At the r2SCAN meta-GGA level, Sm2CoCrO6 [P21/c, no. 14] (remark: 4f moments left out) shows a maximum local moment m_max of 2.32 μB, a magnetisation μ0M of 0.00 T and an energy of the lowest non-ferromagnetic order relative to the ferromagnetic state of -47 meV per magnetic atom. According to r2SCAN+U, MgV2F6 [P1, no. 1] (remark: the magnetic order is undecided) has a maximum local moment m_max of 2.30 μB, a magnetisation μ0M of 0.32 T and an energy of the lowest non-ferromagnetic order relative to the ferromagnetic state of -21 meV per magnetic atom. According to r2SCAN meta-GGA, CaEu4O5 [I4/m, no. 87] has a maximum local moment m_max of 6.64 μB, a magnetisation μ0M of 2.08 T, a magnitude of the spin polarisation of the Fermi-level density of states of 88 % and an energy of the lowest non-ferromagnetic order relative to the ferromagnetic state of 34 meV per magnetic atom. At the r2SCAN meta-GGA level, CrS [C2/c] shows a maximum local moment m_max of 3.31 μB, a magnetisation μ0M of 0.00 T and an energy of the lowest non-ferromagnetic order relative to the ferromagnetic state of -104 meV per magnetic atom. As measured, CrS (C2/c) has an ordered moment of 3.4 μB (for Cr, 77 K).